{"compound": "Rb2Cd2OSe2", "space_group": "C2/m, #12", "system": "P-on-Se substitution, 1 in 8", "method": "GW (G₀W₀@r2SCAN)", "calculated widest DOS gap near the Fermi level E_F [eV]": 0.999}
{"compound": "AcHgO6I", "space_group": "P312, #149", "system": "neutral interstitial I, 27-atom cell", "method": "HSE06", "remark": "doubtful", "calculated widest DOS gap near the Fermi level E_F [eV]": 1.273}
{"compound": "Ga2Al3N2P3", "space_group": "P1, #1", "method": "HSE06", "calculated widest DOS gap near the Fermi level E_F [eV]": 0.760, "calculated HOMO-LUMO gap [eV]": 0.760}
{"compound": "ScGeNbO6", "space_group": "P42nm, #102", "method": "DD-RSH-CAM", "calculated widest DOS gap near the Fermi level E_F [eV]": 4.795, "calculated HOMO-LUMO gap [eV]": 4.795}
{"compound": "In2Al3BAs6", "space_group": "Cm, #8", "method": "BEEF-vdW", "calculated widest DOS gap near the Fermi level E_F [eV]": 0.479, "calculated HOMO-LUMO gap [eV]": 0.479}
{"compound": "silver copper bismuth fluoride AgCu2BiF8", "space_group": "I422, #97", "system": "neutral antisite Ag on the Cu sublattice, 24-atom cell", "method": "HSE06", "remark": "doubtful", "calculated widest DOS gap near the Fermi level E_F [eV]": 1.620}
{"compound": "barium lanthanum gold telluride BaLaAuTe3", "space_group": "Cmcm, #63", "system": "neutral Au vacancy, 36-atom cell", "method": "r2SCAN+D3(BJ)", "calculated widest DOS gap near the Fermi level E_F [eV]": 1.191, "calculated HOMO-LUMO gap [eV]": 0.000}
{"compound": "Mg2TiO4", "space_group": "P4122", "system": "Hf substituting for Ti, 1 in 4", "method": "DD-r2SCANH", "calculated widest DOS gap near the Fermi level E_F [eV]": 6.305, "calculated HOMO-LUMO gap [eV]": 6.305}
{"compound": "tin silicide Sn3Si11", "space_group": "I-4m2, #119", "method": "HSE06", "calculated widest DOS gap near the Fermi level E_F [eV]": 0.526, "calculated HOMO-LUMO gap [eV]": 0.526}
{"compound": "ordered In0.6Ga0.4N", "space_group": "R3m, #160", "system": "neutral In vacancy (site 1 of 3), 30-atom cell", "method": "TPSSh", "remark": "doubtful", "calculated widest DOS gap near the Fermi level E_F [eV]": 0.528, "calculated HOMO-LUMO gap [eV]": 0.528}
{"compound": "21R-carborundum", "system": "Pd-on-Si substitution (site 7 of 7), 4.76% Pd", "expt.": "undoped SiC (21R, R3m): band gap 2.86 eV (exciton energy gap, at 4.2 or 6 K)", "method": "vdW-DF", "calculated widest DOS gap near the Fermi level E_F [eV]": 0.699}
{"compound": "InGa2As3", "space_group": "Pmm2", "method": "r2SCAN", "calculated widest DOS gap near the Fermi level E_F [eV]": 0.453, "calculated HOMO-LUMO gap [eV]": 0.453}
{"compound": "KGaPH", "space_group": "P3m1, #156", "system": "As-on-P substitution, 16.7% As", "method": "HSE06", "calculated widest DOS gap near the Fermi level E_F [eV]": 2.456, "calculated HOMO-LUMO gap [eV]": 2.456}
{"compound": "Cd5ZnS4Se2", "space_group": "Pmm2, #25", "system": "neutral antisite Zn on the Cd sublattice (next to 3 S and 1 Se), 24-atom cell", "method": "r2SCAN+D3(BJ)", "calculated widest DOS gap near the Fermi level E_F [eV]": 1.386, "calculated HOMO-LUMO gap [eV]": 1.386}
{"compound": "scheelite-type BaWO4", "space_group": "I41/a", "system": "Ce substituting for W, 1 in 4", "method": "HSE06", "calculated widest DOS gap near the Fermi level E_F [eV]": 3.236, "calculated HOMO-LUMO gap [eV]": 1.486, "M_tot per cell [Bohr magnetons]": 2, "maximum spin magnetic moment on a single atom [Bohr magnetons]": 0.441}
{"compound": "lithium manganese borate (LiMnBO3)", "space_group": "P-6, #174", "system": "Pb-on-Li substitution, 1 in 6", "method": "vdW-DF-cx", "remark": "not the ground state", "calculated widest DOS gap near the Fermi level E_F [eV]": 0.458, "calculated HOMO-LUMO gap [eV]": 0.458}
{"compound": "yttrium scandium indium nitride Y2ScInN4", "space_group": "C2/m, #12", "system": "neutral Y vacancy (site 2 of 2), 32-atom cell", "method": "HISS", "calculated widest DOS gap near the Fermi level E_F [eV]": 0.953, "calculated HOMO-LUMO gap [eV]": 0.000, "M_tot per cell [Bohr magnetons]": 3, "maximum spin magnetic moment on a single atom [Bohr magnetons]": 0.564}
{"compound": "Na2AcSbTe4", "space_group": "P2/m", "system": "neutral Te interstitial, 32-atom cell", "method": "SCAN0", "calculated widest DOS gap near the Fermi level E_F [eV]": 1.553, "calculated HOMO-LUMO gap [eV]": 1.553}
{"compound": "ordered Si3.5Ge2.5C", "space_group": "C2, #5", "system": "neutral C vacancy, 56-atom cell", "method": "HSE06", "calculated widest DOS gap near the Fermi level E_F [eV]": 0.428, "calculated HOMO-LUMO gap [eV]": 0.428}
{"compound": "ScSb3S6", "space_group": "P21/m, #11", "method": "HSE06+D3(BJ)", "calculated widest DOS gap near the Fermi level E_F [eV]": 1.391, "calculated HOMO-LUMO gap [eV]": 1.391}
{"compound": "IrPTe", "space_group": "Pca21, #29", "system": "As-on-P substitution, 1 in 8", "method": "B3PW91", "calculated widest DOS gap near the Fermi level E_F [eV]": 1.819, "calculated HOMO-LUMO gap [eV]": 1.819}
{"compound": "SnGe4O9", "space_group": "C2", "system": "neutral Cu interstitial, 28-atom cell", "method": "r2SCAN", "calculated widest DOS gap near the Fermi level E_F [eV]": 1.295, "calculated HOMO-LUMO gap [eV]": 0.448}
{"compound": "Ag2CdSiSe3Te", "space_group": "Cm, #8", "system": "Cu-on-Cd substitution, 1 in 4", "method": "HSE06", "calculated widest DOS gap near the Fermi level E_F [eV]": 1.155, "calculated HOMO-LUMO gap [eV]": 0.000}
{"compound": "Rh2O3(II)-type aluminium oxide", "expt.": "Al2O3 (α (corundum), R-3c): band gap 9.0 eV (approximate value)", "method": "mTASK", "calculated widest DOS gap near the Fermi level E_F [eV]": 8.409, "calculated HOMO-LUMO gap [eV]": 8.409}